## thermal ALD of rhodium on Rh(111) from (acetylacetonato)(1,5-cyclooctadiene)rhodium and SiH4, doses: 10 Pa for 2 s then 100 Pa for 10 s, with 5 s purges, acac: acetylacetonate, cod: 1,5-cyclooctadiene
a mean-field microkinetic model on optB88-vdW//rev-vdW-DF2 (worse than guessing on published processes) results
remark: this model missed its lab check; the model has no sink for the precursor's carbon, so any that stays limits growth; no growth of Rh, with solid Si favoured; that may be false, as this functional puts deposition too far uphill
net Rh growth per cycle (200 °C): 0.00 atoms/nm²
net Rh growth per cycle (300 °C): 0.00 atoms/nm²
net Rh growth per cycle (400 °C): 0.00 atoms/nm²